First-principles data

Crystal	Space group	Case	Method	Result
3C-SiC	F-43m	interstitial B, charge +3	r²SCAN	B–C distance to the 4 nearest C neighbors 1.74 Å; B–C bond-stretching stiffness for each of the 4 C atoms closest to B 1.8 eV/Å²; B–Si distance to the 6 nearest Si neighbors 2.31 Å; B–Si bond-stretching stiffness for each of the 6 Si atoms closest to B 5.4 eV/Å²
cubic C (carbon)	#227	interstitial B, charge -1	r²SCAN	B–C distance to the 3 nearest C neighbors 1.58 Å; B–C bond-stretching stiffness for each of the 3 C atoms closest to B 15.4 eV/Å²; separation between boron and its 4th closest neighboring carbon atom 1.61 Å; bond-stretching force constant k between B and its 4th closest C atom 11.6 eV/Å²